Computed values

According to ωB97M-V/SMD//B3LYP-D4 with 12 explicit outer waters plus a DLPNO-CCSD(T) correction found without them, the aqueous equilibrium [Co(NH3)(H2O)5]³⁺ ⇌ [Co(NH3)(OH)(H2O)4]²⁺ + H⁺ (remark: the same calculation in ωB97M-V/SMD missed its lab check; the method's mean absolute error on like measurements is 1.9 log units; a large T1 diagnostic) has a pKa at 25 °C of 1.1.
According to r2SCAN meta-GGA, an extra Al atom in phosphosilicate glass with one P to eight Si (charge 0, mean over cells) (remark: the glass is a bond-switching model; charge or spin leaves the guest in some cells) has a Bader charge of Al (at the start of migration) of 2.59 e, a net spin moment (at the start of migration) of 1 μB, a distance from Al to its nearest atom (at the start of migration) of 1.70 Å and a strain energy of the glass (at the start of migration) of 10.48 eV.
According to HSE06 ΔSCF on r2SCAN+rVV10 geometries, a Mo atom (in C5MoO5; bonded to 5 C, and to 2 Ge of the surface) of reacted Mo(CO)6 (split into C5MoO5 (on Ge) and CO (on Ge)) on bare Ge(100) in the p(2×2) buckled-dimer reconstruction (θ = 0.78 nm⁻²) (remark: its lab check passed, but had no case like this; its calibration, in a metal, may not carry over; other products may be lower; less sure for a transition metal in a compound) has a core-level Mo 3d5/2 binding energy (from the vacuum level of the adsorbate-free surface, calibrated to one measured line) of 233.16 eV.
According to r2SCAN+rVV10, GaN (wurtzite), Zn content 8.33% and Ti content 8.33% of cation sites (zero stress, one Ga₄₀Zn₄Ti₄N₄₈ special quasirandom structure (SQS)) (remark: not checked against measurements) has a lattice constant a of 3.196 Å and a lattice constant c of 5.174 Å.
According to harmonic transition-state theory on optB88-vdW//rev-vdW-DF2, NH₃* decomposition to NH₂* and H* on the (111) face of iridium carrying 1.9 acetylacetonate groups per square nanometer (1.61 nm² cell, acac: acetylacetonate) (remark: the same calculation in rev-vdW-DF2 missed its lab check on clean surfaces' barriers; any barrier to entering the layer is left out) has a log10 of the reaction probability per collision from the gas (300 °C, if the layer doesn't block it) of -2.0.
At the r2SCAN+rVV10 level, the reaction GeCl4(g) + H* → GeCl3* + HCl(g) (exchange with a surface group; the two bonds swap partners) at a surface Si atom on hydrogen-covered (110) surface of silicon (calculated in a cell of 1.25 square nanometers) (remark: not checked against measurements) shows an activation barrier (from the adsorbed state) of 2.35 eV, a transition-state energy (relative to the separated reactants) of 2.02 eV, a reverse barrier (from the adsorbed products) of 2.24 eV and an overall barrier (largest rise from any state to a later one, desorption included) of 2.35 eV.
At the ωB97M-V//PBE0-D3(BJ) level, the gas-phase reaction GeMe3(NHMe) → GeHMe3 + HN=CH2 (remark: not checked against measurements) shows a reaction enthalpy at 298 K of 116.3 kJ/mol, a Gibbs energy of reaction at 298 K and 1 bar of 73 kJ/mol, a Gibbs energy of reaction at 500 K and 1 bar of 42 kJ/mol and a Gibbs energy of reaction at 700 K and 1 bar of 12 kJ/mol.
At the PW6B95-D3(BJ)//ωB97X-D3(BJ) level, the product complex of the gas-phase silylation Co(acac)2 + SiH4 → Co(SiH3)(acac) + Hacac (quartet; Hacac: acetylacetone (enol), acac: acetylacetonate) (remark: not checked against measurements) shows an enthalpy at 298 K relative to the separated reactants of 93.4 kJ/mol.
At the r2SCAN meta-GGA level, the Σ33 (714)[11-2] symmetric tilt grain boundary in bcc Ta shows a shortest Ta-Ta distance of 2.62 Å.
At the transition-state theory on r2SCAN+rVV10 level, the reaction Ru(EtCp)(NC4H4) → Ru(EtCp)* + NC4H4* (Ru(EtCp)(NC4H4) = (ethylcyclopentadienyl)(pyrrolyl)ruthenium) at a full inhibitor layer of (dimethylamino)trimethylsilane (bound by SiMe3(NMe2) → SiC5H14N* + ½ H2; 1.9 per nm²), less one molecule per cell, on bare Ru(0001) (1.57 nm² cell, gas at 10 Pa) (remark: not checked against measurements; from a constrained structure, not a true saddle; the product can fall back, so it assumes a further step that takes 1 s; with estimated vibrations) shows a log10 of the net rate per site in s⁻¹, ignoring competing reactions (150 °C) of 1.0, a log10 of the net rate per site in s⁻¹, ignoring competing reactions (250 °C) of 1.0 and a log10 of the net rate per site in s⁻¹, ignoring competing reactions (350 °C) of 1.0.
At the HISS level, a near-interfacial V_Si center in a Si₄O₅N₂-on-Si(001) stack (d = 1.8 Å into Si from interface 2, 4 bonded Si neighbours) (remark: one site in one model; shallow levels aren't counted; includes a wider rearrangement of the stack) shows a stable charge with the Fermi level at the VBM of Si of 2 e and a stable charge with the Fermi level at the CBM of Si of -1 e.
According to B2GP-PLYP-D3(BJ)//ωB97X-D3(BJ), the dissociative (e,2e) reaction of gas-phase Si(CF₃)F leading to neutral Si(CF₃) and the F⁺ ion (remark: not checked against measurements) has a thermochemical threshold energy at 0 K of 23.57 eV.
At the HSE06 on r2SCAN geometries level, an In atom (bonded to 5 O at 2.07 to 2.22 Å) in a-InGaZnO (In:Ga:Zn = 4:1:1) (pristine structure from quench run 2) (remark: such values missed their lab check, which had only other elements; a learned potential made the glass) shows a quadrupole coupling C_Q of ¹¹⁵In of 278 MHz.
According to r2SCAN+rVV10, SOCl2 adsorbed on bare anatase TiO2(101) (coverage 0.86 per nm², intact) has a net Bader charge on the adsorbate of -0.01 e and a vacuum level shift on adsorption of -0.18 eV.
At the optB88-vdW//PBE0-D3(BJ) level, the gas-phase reaction CH2CHI → C2H2 + HI (remark: not checked against measurements) shows a reaction enthalpy at 298 K of 137.6 kJ/mol.
According to HSE06 on r2SCAN geometries, an O atom (bonded to 3 Ga and 1 Zn; 3.04 Å from the defect) at an O vacancy holding one H (charge -1; as H on metal; the missing O was bonded to 1 In and 3 Zn; nearest metals In at 1.6 Å, In at 1.8 Å, Zn at 2.0 Å, Zn at 3.6 Å and In at 3.9 Å) in a-InGaZnO₄ cooled at a rate of 270 × 10¹² K/s (remark: such values missed their lab check; a learned potential made the glass; metals trap two of the electrons, and in HSE06 such forms are almost never as stable as charge +1; includes a lasting rearrangement of the glass) has a quadrupole coupling C_Q of ¹⁷O of -3.48 MHz.
At the r2SCAN-D4//ωB97X-D3(BJ) level, gaseous BiF3 (name: bismuth trifluoride) (remark: not checked against measurements) shows a vertical ionization energy of 12.25 eV, an adiabatic ionization energy of 12.16 eV, a vertical electron affinity of 0.75 eV, an adiabatic electron affinity of 1.53 eV and an anion vertical detachment energy of 3.26 eV.
According to ωB97M-V with measured sublimation enthalpies, the reaction 1/2 [RhCl(CO)2]2(g) + HCHO(g) → Rh(s) + 3 CO(g) + 1/2 H2(g) + HCl(g) (remark: this method missed its lab check) has a reaction enthalpy at 298 K of 0.55 eV.
According to r2SCAN with a full core hole, an O atom (neighbours In at 2.10 Å (which has 6 O), In at 2.11 Å (6 O), In at 2.17 Å (6 O), Zn at 2.34 Å (5 O)) in a-InGaZnO (In:Ga:Zn = 4:2:3) (undefected host, quenched structure no. 2, broadening width 1 eV, energies corrected to reproduce the experimental peak in ZnO) (remark: such values missed their lab check; a learned potential made the glass) has an onset of the O K-edge absorption (where the cross-section reaches 0.25 Mb) of 531.36 eV, a centroid of the O K-edge absorption (over 528 to 548 eV) of 538.27 eV, a peak energy of the O K-edge absorption (1st of 2 peaks) of 533.1 eV and a peak energy of the O K-edge absorption (2nd of 2 peaks) of 539.1 eV.
According to LC-ωPBE-D3(BJ)/SMD//B3LYP-D4, bond-breaking attack by water, assisted by H2NCH2CH2NH2, on the Si–C bond of the low-k SiOCH model cluster Si(OSiH₃)₃–CH₃ in the aqueous phase (associative attack at 1 molar etchant, with 3 more water molecules included explicitly) (remark: this method missed its lab check; the change with temperature is unreliable) has a log10 of the Eyring rate per bond in s⁻¹ (80 °C, 1 mol/L of etchant) of -12.5.
According to HSE06 hybrid DFT, a substitutional lanthanum impurity at the hafnium site in monoclinic hafnium oxide [#14] (remark: less sure for a partly filled d or f shell; the host's gap may be too narrow; not checked against measurements) has a transition level above valence band (+1/-1) of 0.89 eV and a transition level below conduction band (+1/-1) of 4.79 eV.
According to scalar-relativistic r2SCAN, an isolated neutral V–Ir atom pair (lowest-energy electronic solution found, vs. two non-interacting atoms) (remark: not checked against measurements) has an interaction energy (0.3 Å apart) of 9852.8 eV, an interaction energy (0.35 Å apart) of 6574.3 eV, an interaction energy (0.4 Å apart) of 4482.0 eV, an interaction energy (0.45 Å apart) of 3136.7 eV, an interaction energy (0.5 Å apart) of 2256.3 eV and an interaction energy (0.6 Å apart) of 1236.3 eV.
According to r2SCAN+rVV10, monoclinic (P21/c) HfO₂ with Y on 12.5% and Ti on 6.25% of cation sites and compensating vacancies on 3.12% of O sites (zero stress, one Hf₂₆Y₄Ti₂O₆₂ special quasirandom structure (SQS)) (remark: not checked against measurements) has a calculated band gap (counting any defect levels) of 3.30 eV.
According to rev-vdW-DF2, solid Sn2F4 (molecules joined by long bonds, space group C2/c, 4 formula units per primitive cell) has a mean Sn-F bond length of 2.172 Å, a shortest intermolecular F-F contact of 2.73 Å and a shortest intermolecular Sn-F contact of 2.32 Å.